Calculated properties

At the PBE0-D3(BJ)/SMD//B3LYP-D4 level, OH⁻-induced splitting of Sc(OH)F(H2O)-OSc(OH)2(H2O) (Sc2O3 model cluster) at its Sc–O bond under aqueous conditions (with 3 extra water molecules treated explicitly, 1 mol L⁻¹ etchant, via hydrolysis) (remark: this method missed its lab check; includes the metal's uptake of water; the metal may hold too few waters; forms with a further bridge, which can be much lower, were left out) shows a transition-state Gibbs energy with respect to the separated reactants (Sc–O scission, 25 °C) of -39.3 kJ/mol and a Gibbs free energy of the product complex relative to the separated reactants at 25 °C of -53.5 kJ/mol.

At the r²SCAN level, polar orthorhombic HfO2 (space group 29) with a cation-site Ce fraction of 12.5% (+2% biaxially strained (001) film, disorder represented by a single Hf28Ce4O64 SQS, concerted polarization flip, polar and spacer layers exchanging roles) (remark: not checked against measurements) shows a transition-state energy for polarization switching, relative to the initial polar state of 11.4 meV per formula unit, an energy of the switched state relative to the initial state, with the dopant sites unchanged of 5.0 meV per formula unit and a spontaneous polarisation along c, taken as half the switched charge of 38.6 μC cm⁻².

According to r²SCAN+rVV10, the band of the O-H stretch of OH bonded to Si (2 modes per cell) at the reacting site after the step La-O-H* + HfCl4 → La-O-HfCl3* + HCl (earlier: LaCp3 binds at O-H and loses Cp as CpH, then H2O replaces the grafted group's Cp with OH, releasing CpH (twice)) on hydroxylated α-cristobalite SiO2(101) (single silanols, 4.9 OH/nm²) (1.6 nm² surface cell) (remark: such values missed their lab check in r2SCAN+rVV10; the product may have lower forms) has a harmonic frequency ω of the band's lowest-frequency mode of 3785 cm-1 and a harmonic wave number of the uppermost mode in the band of 3809 cm-1.

At the r²SCAN level, an In atom (bonded to 5 O; 3.31 Å from the defect) at an O vacancy with one H 2.5 Å away (charge -1; as H on metal; the missing O was bonded to 1 In and 2 Zn; the metals nearest to the vacant site are Zn at 1.2 Å, In at 1.9 Å, Zn at 2.8 Å, Ga at 3.1 Å and Ga at 3.4 Å) in amorphous InGaZnO4 of low density (5.24 g/cm³) (remark: such values missed their lab check, which had only other elements; a learned potential made the glass; metals trap two of the electrons, and in HSE06 such forms are almost never as stable as charge +1) shows a ¹¹⁵In C_Q of 41 MHz and a η_Q of 0.51.

According to r²SCAN, Be on Ga's site next to a vacancy of As in CuAu-I ordered InGaAs2 (space group P-4m2) (In and Ga in alternate (001) planes (the real alloy is mostly random), charge +2, Cs symmetry, local vibrational mode: the 3rd highest of 3) has a harmonic vibrational wavenumber of 304 cm-1 and a harmonic vibrational frequency (64-site supercell, single k-point) of 309 cm-1.

At the r²SCAN level, Pt replacing Hf at the I_2 fault, (0001) plane, in Hf (space group P63/mmc) (remark: this method missed its lab check; a lower structure may be missing) shows a change in fault energy per 1% of sites, estimated for a dilute random solid solution of -21.0 mJ/m².

At the r²SCAN+rVV10 level, the reaction Ti-O + HBr → Ti-Br + H-O of one molecule with one Ti-O bond in TiO2 (amorphous) (at one 2.08 Å bond picked for a low transition state and for a low product, with the attacked Ti bonded to 5 O, and the leaving O to 2 Ti at an angle of 143° to the bond, in the product) (remark: a learned potential made the glass; other bonds change too; the molecule falls apart with no barrier; the attacked bond doesn't fully break) shows an internuclear distance r between the attacked titanium and the leaving oxygen of 2.29 angstrom, a separation between the Ti under attack and the incoming molecule's Br of 2.76 angstrom, a separation between the incoming molecule's Br and the transferred H of 3.24 angstrom and an O···H distance (leaving atom to transferred atom) of 0.99 angstrom.

At the HSE06 level, an N dangling bond (backed by two Si) with added H near the interface of Si3N4 on the polar faces of Al0.25Ga0.75N (5.4 Å into the amorphous Si3N4 from interface 1, the metal face, (0001), of Al0.25Ga0.75N against Si3N4) (remark: one site in one model; a lower structure may be missing; a form with H as a separate proton is probably lower; not checked against measurements) shows a H dissociation energy to an interstitial site 5.7 Å into a-Si3N4, E_F at the Al0.25Ga0.75N VBM (positive if bound) of -1.37 eV.

According to PBEsol, silver cluster containing 4 atoms, supported on rhodium(111) (minimum-energy configuration found, non-reacted with the surface) (remark: the same calculation in r2SCAN+rVV10 missed its lab check) has an E_b/n relative to isolated adatoms (positive = attractive) of 0.21 eV, a detachment energy of one atom to an isolated adatom of 0.32 eV, a per-atom energy with the bulk metal as zero of 0.08 eV, an average binding energy per atom of the supported cluster, free-atom reference (positive = bound) of 3.00 eV and an energy cost of dividing into two surface-bound clusters with 2 and 2 atoms of 0.51 eV.

According to PBEsol on HSE06 geometries, a S–Sc defect pair (S_N–Sc_Al) in 2H-AlN (charge 0, spin 1/2, about Cs symmetry, nucleus: N with 4 Al at 1.87 to 1.91 Å, 5.34 Å from the atom with the most spin) has a ¹⁴N quadrupole coupling constant e²qQ/h of 0.34 MHz and a site spin magnetisation (Voronoi-cell integration) of 0.007 electrons.

According to PW6B95-D3(BJ)//ωB97X-D3(BJ), the gas-phase metathesis of IrH(CO)4 with SiH3N(CH3)2 to form Ir(N(CH3)2)(CO)4 and SiH4 (remark: not checked against measurements) has a ΔH of reaction at 298 K of 142.5 kJ/mol.

At the RPBE//r²SCAN+rVV10 level, the reaction 1/2 Br2(g) → Br(surface) on initially clean Si(111)-(2×2) adatom–rest-atom surface after adsorption of 15.6 Br atoms per nm² (1.53 nm² supercell) (remark: r2SCAN+rVV10 missed its lab check on metals; a rebuilt layer, which a real surface needn't reach) shows an integral reaction energy at this coverage, averaged from zero coverage of -1.08 eV and an average ΔE of reaction over the coverage range from 11.7 per nm² to the present coverage of -0.57 eV.

At the DD-r²SCAN level, C substituting for O in ordered Hf0.5Zr0.5O2 (space group Pc) (O site, 1 Hf + 2 Zr neighbours at a mean 2.11 Å, net moment 1 μB at charge +1 and 0 μB at charge 0, metastable form at charge +1) (remark: one charge is never the lowest (negative U)) shows a (+1/0) donor level above the valence band of 3.44 eV and a (+1/0) donor level below the conduction band of 2.90 eV.

At the r²SCAN on HSE06 geometries level, a Te–vacancy defect pair (Te_P–Va_Ga) in zinc-blende GaP (space group F-43m) (charge +1, spin 3/2, about C3v symmetry, nucleus: P with 4 Ga at 2.35 to 2.38 Å, 6.68 Å from the atom with the most spin, mean of 3 alike) (remark: the ground state is unsure; the isotropic part lacks core polarization) shows an isotropic ³¹P hyperfine coupling constant of 6.34 MHz and an anisotropic part of the ³¹P hyperfine tensor, (A∥ − a_iso)/2 of 1.79 MHz.

According to rev-vdW-DF2, Si2Cl6(ad) → SiCl2SiCl3(ad) + Cl(ad) on Co/Si-terminated CoSi(100) precovered with 20.5 × 10¹⁴ Co atoms/cm² (supercell area of 1.17 nm²) (remark: this method missed its lab check on clean surfaces' barriers; it may split as it lands; further bonds break past the saddle) has an activation energy from the adsorbed reactant of 0.12 eV.

At the r²SCAN+rVV10//rev-vdW-DF2 level, the reaction Ti(N(CH3)2)Cl* → TiCl* + N(CH3)2* on Si/Ti-terminated Ti5Si3(0001) (remark: the same calculation in rev-vdW-DF2 missed its lab check; run without spin, with rev-vdW-DF2's change with spin added; the program warned about an electronic state) shows an activation energy from the adsorbed reactant of 0.60 eV.

According to ωB97M-V on a saddle from the learned potential OrbMol-v2, the gas-phase ligand exchange Ir(cod)Cp + AlCl3 → Ir(cod)Cl + AlCpCl2 (cod: 1,5-cyclooctadiene) (remark: not checked against measurements; DFT didn't confirm this saddle) has an E_el(TS) − E_el(separated reactants) for singlet step 1 of 2 of 11.6 kJ/mol.

At the RPBE level, a single Cu adatom at a close-packed step of Pd(100) (remark: the same calculation in r2SCAN+rVV10 missed its lab check on barriers; the slab's magnetism may be an artefact) shows a migration barrier on the upper terrace, by hopping of 0.610 eV, an E_d for hopping along the lower side of the step edge of 0.431 eV, a downhill hopping barrier across the step, from the upper edge of 0.771 eV, a step-edge (Ehrlich–Schwoebel) barrier for interlayer hopping, descent saddle minus terrace saddle of 0.191 eV, a step-descent barrier by exchange, from the upper step edge of 0.668 eV and an ES barrier for descent by exchange, E_saddle(step) − E_saddle(terrace) of 0.088 eV.

At the HSE06 level, a Si dangling bond (backed by three Si, a model of the Pb1 centre) with added Br near the interface of Si4O5N2 on (001)-oriented Si (located in Si, interface 2 at a distance of 1.1 Å) (remark: one site in one model; the site was built around H, so may be tight; a lower structure may be missing; not checked against measurements) shows an energy of the passivation reaction with respect to free Br2 molecules, for a Fermi level at the center of the Si bandgap (negative values exothermic) of -0.32 eV and an E(products) − E(reactants) for passivation by HBr yielding 1/2 H2, with ε_F at silicon midgap of 0.22 eV.

At the r²SCAN level, an unsupported 0.48-nm-thick nanosheet with (110) faces, made of HfN (space group Fm-3m) (3-monolayer film, J ∥ [001], 300 K) (remark: not checked against measurements; magnetic here, unlike the bulk, perhaps spuriously) shows a ballistic conductance per unit width for a Fermi level shift of -0.2 eV of 2.38 G₀/nm, a ballistic conductance per unit width for a Fermi level shift of -0.1 eV of 2.65 G₀/nm, a ballistic conductance per unit width for a Fermi level shift of +0.1 eV of 3.23 G₀/nm and a ballistic conductance per unit width for a Fermi level shift of +0.2 eV of 3.84 G₀/nm.

At the HSE06 level, a Ca–N defect pair (Ca_La–N_O) in rhombohedral LaAlO3 (space group R-3c) (charge-state-specific ground-state geometry) (remark: rough, as the host's stress is far from linear; depends on the cell's size; not checked against measurements) shows a ΔV_rel (q = +3, E_F = E_V) of 9.7 Å^3 and a relaxation volume in charge state +3 with the Fermi level at the conduction band minimum of 5.3 Å^3.

At the HSE06 ΔSCF on r²SCAN+rVV10 geometries level, an Al atom (bonded to 3 Cl, and to F of the surface) of intact adsorbed AlCl3 on amorphous HfO2 surface with F at an areal density of 6.7 atoms/nm² (adsorbate coverage of 0.84 per nm²) (remark: not checked against measurements; one small patch, and a learned potential made the glass; the surface is metastable, as it has a lower form) shows an E_B(Al 2p3/2) − E_B(Al 2p3/2 of Al bonded to 3 Cl in gas-phase AlCl3) of -0.85 eV.

According to r²SCAN+rVV10, a rutile cell of 8 TiO2 formula units with 2 Ti replaced with Sc and 1 O atom removed (lowest arrangement found, (110) film clamped to the lattice of IrO2, space group Imm2, the ideal rutile cell's axes a ≤ b) (remark: not checked against measurements; for one orientation of the dopants; the film keeps a shear from its dopants' order) has a lattice parameter a of 4.547 angstrom, a cell length b of 4.547 angstrom and a length of lattice vector c of 3.163 angstrom.

According to TASK on r²SCAN+rVV10 geometries, the TiN/o-ZrO2/TiN stack in short circuit ((001)-oriented Pca2_1 film, Ti-terminated (111) electrodes) (8 cation planes thick, rock-salt TiN strained to fit the film, abrupt single-domain model, polarization counted from cubic fluorite, with 1/2 F added for each outermost cation at its top interface, at the top electrode) (remark: the same calculation in r2SCAN+rVV10 missed its lab check; a band edge is near the Fermi level in r2SCAN+rVV10, so carriers may spill into the film; electrons in the film probably pin an interface's barrier; includes any change in the interface's bonding) has a Φ_n(P away from electrode) − Φ_n(P toward electrode) of -0.12 eV.